Simulation summary

rev-vdW-DF2//r²SCAN+rVV10 gives the reaction [C4H9S]* + HfCp(NMe2)3 → NMe2* + [C4H9S]Hf(C5H5)(NMe2)2 (HfCp(NMe2)3 = (cyclopentadienyl)tris(dimethylamido)hafnium) at a full inhibitor layer of butanethiol (bound by BuSH + OH* → C4H9S* + H2O; 3.3 per nm²), less one molecule per cell, on amorphous HfO2 with 6.7 OH per 100 Å² of surface (lateral cell area: 1.19 nm²) (remark: not checked against measurements; one patch of a glass that a learned potential made; the separated products may be too high) a reaction energy from the separated reactants to the separated products of 1.32 eV.
HSE06-D3(BJ)//r²SCAN+rVV10 gives HfCl4 adsorbed on a full inhibitor layer of dichlorodimethylsilane (bound by SiMe2Cl2 + H* → SiC2H6Cl* + HCl; 2.8 per nm²), less one molecule per cell, on amorphous SiO2 with 4.1 OH per nm² (1.45 nm² cell) (remark: not checked against measurements; one patch of a glass that a learned potential made; the slab has a lower form) an adsorption energy of the intact molecule, negative when bound of -1.03 eV.
transition-state theory on ωB97M-V//PBE0-D3(BJ) predicts that the gas-phase reaction AsH2(NEt2) → AsH2(NHEt) + C2H4 (remark: not checked against measurements) has a lg(k∞/s⁻¹) at T = 200 °C of -16.9, a lg(k∞/s⁻¹) at T = 300 °C of -11.6 and a lg(k∞/s⁻¹) at T = 400 °C of -7.8.
HISS predicts that oxygen vacancy with incorporated fluorine near the interface between amorphous HfO2 and the amorphous InGaZnO4 beneath it (5.7 Å deep in a-HfO2, measured from interface 1) (remark: one site in one model; a lower structure may be missing; not checked against measurements) has a binding energy of F relative to a free F atom (positive if bound), Fermi level at the VBM of amorphous InGaZnO4 of 1.72 eV, a fluorine binding energy (positive when bound, relative to the free atom) for a midgap Fermi level in amorphous InGaZnO4 of 3.50 eV and a F binding energy with EF at the conduction band edge of a-InGaZnO4 (free-atom reference, positive = bound) of 5.27 eV.